DFT results

Compound; Space group; Method; net magnetization [μB per atom]
V3Fe; Pm-3n; r2SCAN meta-GGA; 0.0